Simulation summary

According to TM, Ti3Fe4Ga intermetallic in P4/mmm (remark: doubtful) has an average DOS within approximately ±0.2 eV of the Fermi level of 0.486 states/eV per atom.
At the MN15-L level, Pb in I4/mmm shows an average DOS within approximately ±0.2 eV of the Fermi level of 0.528 states/eV per atom and a Fermi velocity averaged over the Fermi surface of 14.29 10⁵ m/s.
At the HSE level, NiZn2Ga in P63/mmc shows an average DOS within approximately ±0.2 eV of the Fermi level of 0.193 states/eV per atom.
At the vdW-DF-C09 level, Y3Pd3CdPb2 intermetallic in Amm2 shows an average DOS within approximately ±0.2 eV of the Fermi level of 0.616 states/eV per atom.
According to GGA-PBEsol, the yttrium chromium carbide Y2Cr2C3 in C2/m has an average DOS within approximately ±0.2 eV of the Fermi level of 0.651 states/eV per atom.
At the HSE level, Nb3Ir3Ge2Si in P-62m (remark: doubtful: the average over energy may be far from the value at the Fermi level itself, and can even change the other way) shows an average DOS within approximately ±0.2 eV of the Fermi level of 0.520 states/eV per atom.
According to PBEsol+SOC, Ag3PrBi2 intermetallic in P-3m1 has an average DOS within approximately ±0.2 eV of the Fermi level of 1.430 states/eV per atom, a maximum site-projected spin moment of 2.026 μB and a largest absolute orbital contribution to an atom's magnetic moment of 2.495 μB.
At the OFR2 level, TiPt5P in P4/mmm (+3% biaxial strain in the (001) plane, other dimensions held) shows an average DOS within approximately ±0.2 eV of the Fermi level of 0.661 states/eV per atom, an E_strain of 41.06 meV atom⁻¹ and an average in-plane stress (σ_xx + σ_yy)/2 (tensile > 0) of 13.34 GPa.
At the BEEF-vdW level, Cr8Al intermetallic in I4/mmm (uniaxially strained by +1% along [001], zero transverse strain) shows an average DOS within approximately ±0.2 eV of the Fermi level of 0.763 states/eV per atom.
At the DFT-LDA level, BaYCuNiO5 in P4mm shows an average DOS within approximately ±0.2 eV of the Fermi level of 0.414 states/eV per atom.
At the TASK level, NaLi2CrO4 in I-42m (at 2.5 GPa) shows an average DOS within approximately ±0.2 eV of the Fermi level of 0.500 states/eV per atom, a near-E_F spin polarization of 100 % and a maximum site-projected spin moment of 1.111 μB.
At the BEEF-vdW level, the silver indium antimonide AgIn3Sb3 in I4mm (pressure: 3 GPa) shows an average DOS within approximately ±0.2 eV of the Fermi level of 0.487 states/eV per atom.
According to r²SCAN, the lanthanum zinc silicide LaZnSi in P-6m2 has an average DOS within approximately ±0.2 eV of the Fermi level of 0.679 states/eV per atom, a Fermi velocity averaged over the Fermi surface of 3.382 10⁵ m/s, a Hill shear modulus of 61.28 GPa, a Young's modulus (Voigt–Reuss–Hill average) of 146.2 GPa, a c11 of 175.3 GPa and a c12 of 39.31 GPa.
According to LDA (VWN), Zr2TaVGe2 in Immm has an average DOS within approximately ±0.2 eV of the Fermi level of 0.533 states/eV per atom.
At the WC level, Ni2CuSn4 intermetallic in R-3m (fixed Ni2AuSn4 cell) shows an average DOS within approximately ±0.2 eV of the Fermi level of 0.415 states/eV per atom.
At the v2-sregTM level, the strontium iron tantalum oxide Sr2FeTaO6 in P4/mmm ((001)-plane biaxial strain: +2%) shows an average DOS within approximately ±0.2 eV of the Fermi level of 0.220 states/eV per atom, a near-E_F spin polarization of -46.87 % and a maximum site-projected spin moment of 3.736 μB.
According to N12, Cu2Li2MoO4 in C2/m (remark: doubtful) has an average DOS within approximately ±0.2 eV of the Fermi level of 0.340 states/eV per atom.
According to GGA-PBEsol, ZrAgZn intermetallic in P-62m has an average DOS within approximately ±0.2 eV of the Fermi level of 0.813 states/eV per atom.
At the OFR2 level, Sc2PtPdGa2 intermetallic in P-6m2 shows an average DOS within approximately ±0.2 eV of the Fermi level of 0.416 states/eV per atom.
At the AM05 level, Sr4CaZn intermetallic in P4/mmm shows an average DOS within approximately ±0.2 eV of the Fermi level of 0.925 states/eV per atom.
At the r²SCAN level, MoCo3Si4 in R3 (+0.5% biaxial strain in the (0001) plane) shows an average DOS within approximately ±0.2 eV of the Fermi level of 0.700 states/eV per atom, an E_strain of 0.666 meV atom⁻¹ and an average in-plane stress (σ_xx + σ_yy)/2 (tensile > 0) of 1.674 GPa.
At the r²SCAN level, Pd7Al intermetallic in I4/mmm shows an average DOS within approximately ±0.2 eV of the Fermi level of 1.046 states/eV per atom.
At the DFT-LDA level, AlMoN2 in P-3m1 (on the lattice of CrMoN2) shows an average DOS within approximately ±0.2 eV of the Fermi level of 0.274 states/eV per atom and a Fermi velocity averaged over the Fermi surface of 6.077 10⁵ m/s.
According to HSE, InSbSTe2 in Cm has an average DOS within approximately ±0.2 eV of the Fermi level of 0.362 states/eV per atom.
At the OFR2 level, HfAuZn4 intermetallic in P6/mmm (uniaxially strained by -2.4% along [0001], zero transverse strain) shows an average DOS within approximately ±0.2 eV of the Fermi level of 0.338 states/eV per atom.
According to r²SCAN, Sc2RuNi intermetallic in P4/mmm has an average DOS within approximately ±0.2 eV of the Fermi level of 0.335 states/eV per atom and a Fermi velocity averaged over the Fermi surface of 4.512 10⁵ m/s.
At the GGA-PBEsol level, NbVPt6 in P4/mmm shows an average DOS within approximately ±0.2 eV of the Fermi level of 0.955 states/eV per atom, a near-E_F spin polarization of 78.77 % and a maximum site-projected spin moment of 1.694 μB.
At the DFT-LDA level, the lanthanum cobalt palladium nitride La4CoPdN4 in Cmmm shows an average DOS within approximately ±0.2 eV of the Fermi level of 0.482 states/eV per atom, a near-E_F spin polarization of -68.37 % and a maximum site-projected spin moment of 1.181 μB.
According to r²SCAN+SOC, Y4Au3Zn intermetallic in P4/mmm (-3% biaxial strain parallel to (001), zero out-of-plane strain) has an average DOS within approximately ±0.2 eV of the Fermi level of 0.550 states/eV per atom, an E_strain of 26.81 meV atom⁻¹ and an average in-plane stress (σ_xx + σ_yy)/2 (tensile > 0) of -6.741 GPa.
According to DFT-LDA, ZrTaSe2Te2 in P-3m1 (at 1 GPa) has an average DOS within approximately ±0.2 eV of the Fermi level of 0.486 states/eV per atom.
According to MS2, Hg5Sn3 in P4/mmm (remark: doubtful) has an average DOS within approximately ±0.2 eV of the Fermi level of 0.414 states/eV per atom.
According to GGA-PBEsol, β-MoGe2 in I4/mmm ((100)-plane biaxial strain: -2.4%) has an average DOS within approximately ±0.2 eV of the Fermi level of 0.208 states/eV per atom, a Fermi velocity averaged over the Fermi surface of 4.014 10⁵ m/s, an E_strain of 22.22 meV atom⁻¹ and an average in-plane stress (σ_xx + σ_yy)/2 (tensile > 0) of -10.22 GPa.